DFT results

formula & space group & case & functional & remark & result \\
\hline
Si(100)-(2×1), with one H on each dimer atom, then modified (added HCl: 0.8 per nm²) & - & recoil ejection of H from the surface, kick along the outward normal to the H atom, which has 1 H-Si bond to the surface and lies 0.49 Å below the highest atom, 1.18 nm² cell at 0 K & HSE06 on r2SCAN geometries & the same calculation in r2SCAN missed its lab check on differences between elements' cohesive energies & frozen-geometry removal energy E_rem of neutral H 3.49 eV \\
the reaction SiN(C(CH3)(NCH(CH3)2))(CH(CH3)2)* → iPr-amd* + Si* on Co/Si-terminated CoSi(100) & - & iPr-amd: N,N'-diisopropylacetamidinate & optB88-vdW//rev-vdW-DF2 & not checked against measurements & reaction energy for separately adsorbed reactants and products -0.50 eV \\
the gas-phase reaction MoO2(acac)2 → MoO2(acac) + acac & - & acac: acetylacetonate & RPBE//PBE0-D3(BJ) & not checked against measurements & enthalpy change for the reaction at 298 K 245.5 kJ mol⁻¹ \\
Al3Sc & Pm-3m & chlorine on the scandium site & PBEsol + defect scattering theory & not checked against measurements & Δρ0/c in the dilute limit 10.7 μΩ cm per at.% \\
amorphous mixed oxide of indium, gallium and zinc in the atomic proportions 2:2:1 & - & O atom (of a hydroxyl; neighbours Zn at 2.02 Å (which has 4 O), In at 2.12 Å (5 O); H at 0.978 Å; 0.98 Å from the defect) at interstitial H (charge +1; as a hydroxyl; nearest metals Zn at 2.4 Å, In at 2.4 Å, Zn at 2.6 Å, Ga at 2.7 Å and Zn at 2.9 Å) & LAK ΔSCF on r2SCAN geometries & a learned potential made the glass; without the cell's charged background, about 0.2 eV higher per unit of positive charge & O 1s chemical shift in binding energy, referenced to the average of all O sites in the defect-free film 1.49 eV \\
dissociation of an isolated MoFCl5 molecule into MoFCl4 and Cl⁻ upon capture of a free electron & - & - & PBE0-D3(BJ)//ωB97X-D3(BJ) & not checked against measurements & thermochemical reaction threshold ΔE(0 K) -2.18 eV \\
reaction HCl* → Cl* + H* on Si-terminated CoSi2(111) precovered with 8.1 Cl per nm² & - & surface cell area 1.12 nm² & harmonic transition-state theory on RPBE//rev-vdW-DF2 & the surface itself rearranges; the barrier may be too high, as the path starts above the reactants' lowest state & 200 °C forward rate constant, log10(k/s⁻¹) -16.0; 300 °C forward rate constant, log10(k/s⁻¹) -11.3; 400 °C forward rate constant, log10(k/s⁻¹) -8.1; log₁₀(k_−1/s⁻¹), reverse step, per site with θ = 1 for each reacting adsorbate, T = 300 °C 2.9 \\
bare, unpassivated (110) RuAl & - & N atom (bonded to 2 C and Si) of intact adsorbed SiH3(NEt2), coverage 1.00 × 10¹⁴ cm⁻² & r2SCAN+rVV10 & at best metastable, as a reacted form is lower & min. N-C bond distance 1.43 Å; largest bonded N–C distance 1.46 Å; bonded N–Si distance 1.74 Å; z − z(top heavy atom of the adsorbate-free surface) 3.9 Å \\
rutile TiO2 & - & (110) film clamped to the lattice of RhO2, space group Cmm2, the ideal rutile cell's axes a ≤ b, single domain at 0 K and fixed strain & PBEsol & the same calculation in r2SCAN+rVV10 missed its lab check; the cell is polar, so this may be a frozen ferroelectric's response; undoped rutile TiO2 comes out much too soft & average static dielectric constant 113; out-of-plane static dielectric constant 172; εs along a 128; εb(0) 128; static dielectric constant along c 85.1 \\
NbAs & I41md & freestanding (112) thin film (t = 0.45 nm), 4 atomic layers thick, inequivalent surfaces, Nb termination on top, current in the [1-10] direction at 300 K & PBEsol + non-self-consistent spin-orbit coupling on rescaled r2SCAN geometries & not checked against measurements; gapped, so only thermal carriers conduct and the value is very unsure & ballistic conductance normalised to width 0.207 G₀/nm; Sharvin conductance per unit cross section GSh/A 0.0358 ×10¹⁵ S/m²; (G_bal/A)/(G_bal/A)_bulk 0.684; (σ/τ)/(σ/τ)_bulk at equal constant τ 0.295 \\
a 5-atom Mo cluster on bare θ-TaN(0001), ending in Ta & - & unreacted with the surface & RPBE & the same calculation in r2SCAN+rVV10 missed its lab check & energy of the heaped or upright form less the flat-lying form 1.17 eV \\
α-quartz SiO2(0001) with 9.7 geminal silanols per nm² & - & etch step (*O)Si(OH)3 + H2O(g) + H2O(g) → *OH + H2O(g) + Si(OH)4(g) (H2O breaking the last Si-O back bond, with a second H2O as the proton's relay; once the site has reacted with 1 H2O), 1.44 nm² cell & HSE06-D3(BJ)//r2SCAN+rVV10 & r2SCAN+rVV10 missed its lab check on barriers; a higher saddle may lie on the way & reaction barrier measured from the adsorbed initial state 2.31 eV; TS energy relative to isolated reactants 1.16 eV; reverse activation energy relative to the adsorbed products 2.10 eV \\
reaction Rh(hfac)(CO)2* → Rh(hfac)(CO)* + CO* on Rh(111) & - & hfac: hexafluoroacetylacetonate & RPBE//rev-vdW-DF2 & this method puts whole depositions too far uphill & reaction energy for separately adsorbed reactants and products -0.15 eV \\
rutile TiO2 & - & copper on the titanium site, charge 0, spin 3/2, about C1 symmetry, nucleus: O with 3 Ti at 1.91 to 2.00 Å, 3.54 Å from the atom with the most spin, mean of 2 alike & HSE06 & a lower, rearranged state exists & site-projected net spin of p character (PAW sphere) 0.025 electrons \\
the gas-phase ion-pair formation e⁻ + MoOCl2 → MoOCl⁺ + Cl⁻ + e⁻ & - & - & ωB97M-V//ωB97X-D3(BJ) & not checked against measurements & thermochemical reaction threshold ΔE(0 K) 9.08 eV \\
Ti2AlC & P63/mmc & vacancy-mediated molybdenum diffusion, occupying the Al lattice site, associated with a missing Al atom & PBEsol on r2SCAN geometries & not checked against measurements; an upper bound; activation energies built on it missed their lab check & migration barrier within the (001) plane 0.87 eV; highest saddle-point energy for solute jumps, relative to the most stable solute–vacancy pair 0.63 eV \\